DFT results

r²SCAN gives Y2VMoSi2C (Cm, No. 8) a mean Bader basin volume (Y) of 15.0 Å³, a mean Bader basin volume (V) of 11.5 Å³, a mean Bader basin volume (Mo) of 18.3 Å³, a mean Bader basin volume (Si) of 22.6 Å³ and a mean Bader basin volume (C) of 15.3 Å³.
r²SCAN predicts that Yb2PdGe6 (Amm2) has a unscreened plasma energy of free electrons of 3.76 eV, a least unscreened plasma energy over polarisations of 1.96 eV, a lowest plasmon of 15.41 eV, a plasmonic quality −ε1/ε2 at 633 nm of 0.32, a sunlight absorbed by an opaque piece of 36 % and a daylight through a 10 nm film of 28 %.
r²SCAN predicts that Ti8NbMo2 (C2/m, No. 12) has a states at the Fermi level per eV per atom of its element (Ti 3d) of 1.27, a states at the Fermi level per eV per atom of its element (Nb 4d) of 1.19 and a states at the Fermi level per eV per atom of its element (Mo 4d) of 0.64.
r2SCAN+U predicts that CoGaF5 (C2/c, No. 15) has a mean Bader charge (Co) of 1.60 e, a mean Bader charge (Ga) of 2.23 e and a mean Bader charge (F) of -0.77 e.
r2SCAN+rVV10 predicts that Tl2HfSnTe4 (P2/m) has a nearest neighbours (Hf–Te) of 2.89 Å, a nearest neighbours (Sn–Te) of 3.09 Å and a nearest neighbours (Tl–Te) of 3.33 Å.
r²SCAN gives KAu3In4 (P4/mmm, No. 123) a mean Bader basin volume (K) of 20.4 Å³, a mean Bader basin volume (Au) of 29.4 Å³ and a mean Bader basin volume (In) of 23.1 Å³.
r²SCAN gives SrZn4Ga2 (Cmmm, No. 65) a resistivity times mean free path along worst axis of 15.0 ×10⁻¹⁶ Ω m².
r2SCAN+rVV10 predicts that Cs2Li2ThSe4 (C2/m, No. 12) has an energy above hull of 0.0 meV/atom, a cohesive energy of 4.17 eV/atom, a density of 5.10 g/cm³ and a formation energy with spin-orbit coupling of -1.731 eV/atom.
r²SCAN gives Mg4PdAg2In (R-3m) an electrons per atom (filled shells, Pd 4d) of 9.7, a band centre from the Fermi level (filled shells, Pd 4d) of -3.09 eV, an electrons per atom (filled shells, Ag 4d) of 9.9, a band centre from the Fermi level (filled shells, Ag 4d) of -5.47 eV, an electrons per atom (filled shells, In 5s) of 1.6 and a band centre from the Fermi level (filled shells, In 5s) of -5.88 eV.
r2SCAN+rVV10 shifted to the HSE06 gap gives Cs2NaPmCl6 (Fm-3m, No. 225) (remark: 4f levels left out) a refractive index at long wavelengths of 1.67, an electronic permittivity of 2.80, a refractive index at 589 nm of 1.70, a Abbe number of 43, an onset of direct absorption at 1 per μm of 6.49 eV and a calculated onset above band gap of 0.14 eV.
r²SCAN predicts that Sr3PdAl3Si2 (P-62m, No. 189) has a states at the Fermi level per eV per atom of its element (Sr 4d) of 0.32, a states at the Fermi level per eV per atom of its element (Pd 4d) of 0.13, a states at the Fermi level per eV per atom of its element (Al 3p) of 0.45 and a states at the Fermi level per eV per atom of its element (Si 3p) of 0.35.
r2SCAN+rVV10 predicts that Ag2AlCl6 (C2/c) has an energy of formation of -1.17 eV per atom.
r²SCAN predicts that Sc3Rh5 (Cmmm, No. 65) has an interband ε2 (0.5 eV) of 98, an interband ε2 (0.75 eV) of 53, an interband ε2 (1 eV) of 38, an interband ε2 (1.25 eV) of 30, an interband ε2 (1.5 eV) of 24 and an interband ε2 (2 eV) of 20.
r²SCAN predicts that ordered Ba0.375Sr0.625 (Cmmm, No. 65) has a bulk modulus of 10 GPa.
r²SCAN predicts that LaTa2O6 (C2/m, No. 12) has a reflectance (450 nm) of 13 %, a reflectance (550 nm) of 13 %, a reflectance (633 nm) of 19 % and a reflectance (650 nm) of 22 %.
r²SCAN gives BaY2PtO5 (P4/mbm, No. 127) a calculated least direct gap slope with log volume of -1.08 eV and a hydrostatic bulk modulus of 149 GPa.